| Formula | Symmetry | Case | Functional | Remark | Result |
|---|---|---|---|---|---|
| α-BeO | - | point defect H(i), charge state +1, C_3v symmetry | RPBE at r2SCAN's lattice | - | bond length r(H–O) in the defect centre 0.964 Å; H...O separation between the hydrogen of the defect and the closest acceptor it points towards 2.131 Å |
| Ru | P6_3/mmc, No. 194 | cleavage along a (0001) plane doped with Al at Ru sites, Al areal density 3.95 nm⁻², i.e. 1 per 4 in-plane primitive cells, uncharged cell, interlayer spacing 2.13 Å at the cut | PBEsol on rescaled r2SCAN geometries | not checked against measurements; may be of another magnetic state | relaxed work of separation W_sep (both surfaces combined) 5.51 J/m² |
| gas-phase reaction HfCl3(OH) → HfCl3 + OH | - | - | CCSD(T)//PBE0-D3(BJ) | not checked against measurements | ΔH_diss(298 K) of the bond 561.6 kJ mol⁻¹ |
| Au | Fm-3m, No. 225 | unsupported 3.06-nm-thick nanosheet with (110) faces, made, 21 ML, T = 300 K, I ∥ [1-10], atomic-sphere projection | DFT (r2SCAN) | - | relative contribution of atomic layer 7 from the top to the ballistic conductance 4.8 %; relative contribution of atomic layer 8 from the top to the ballistic conductance 4.8 %; relative contribution of atomic layer 9 from the top to the ballistic conductance 4.8 %; relative contribution of atomic layer 10 from the top to the ballistic conductance 4.8 %; relative contribution of atomic layer 11 from the top to the ballistic conductance 4.8 % |